Computed values

Within r2SCAN, FeCoGe4 (I4/mcm) is found to have an imaginary part of the interband dielectric function at 0.5 eV of 59, an imaginary part of the interband dielectric function at 0.75 eV of 44, an imaginary part of the interband dielectric function at 1 eV of 34, an imaginary part of the interband dielectric function at 1.25 eV of 42, an imaginary part of the interband dielectric function at 1.5 eV of 41 and an imaginary part of the interband dielectric function at 2 eV of 34.
GaPt (P6_3/mmc) was studied in r2SCAN, where its unscreened intraband plasma energy equals 7.08 eV, its lowest unscreened intraband plasma energy over electric-field directions equals 4.75 eV, its lowest-energy plasmon equals 13.79 eV, its localized surface plasmon resonance quality factor −ε1/ε2 at 633 nm equals 0.20, its solar absorptance at zero transmittance equals 37 % and its T_vis of a 10 nm film equals 29 %.